Computed values

When NiMn31N32 in I4/mmm is calculated with r2SCAN meta-GGA, the maximum atomic magnetic moment μ_max is 3.41 μ_B, the saturation magnetization is 0.05 T, the abs(P(E_F)) is 0.00 % and the min(E_non-FM) − E_FM is -121 meV per magnetic atom.

We ran r²SCAN+U on KFeF4 in Cmcm and found that its E_form is -2.84 eV per atom.

When InAsTe3 in Cmc21 is calculated with rev-vdW-DF2, the magnetic moment per atom is 0.00 μ_B/atom.

When alpha-PtO2 in P-3m1 is calculated with rev-vdW-DF2, the magnetic moment per atom is 0.00 μ_B/atom.

When Ti3ON in Imm2 is calculated with r2SCAN meta-GGA, the magnetic moment per atom is 0.00 μ_B/atom.

We ran r2SCAN meta-GGA on a neutral Ga monovacancy (VGa) in Gd3GaO6 in Cmc21 (Ga-rich) and found that its E_form is 8.35 eV.

When L12 Ni3Ga is calculated with r²SCAN with the RPA's correction, the RPA-corrected mean E_vac for a set of vacancies is 1.62 eV.

When a neutral Cu vacancy in AgCuAl2S4 in I-42m is calculated with r2SCAN meta-GGA, the change in net magnetic moment per vacancy is 0.00 μ_B.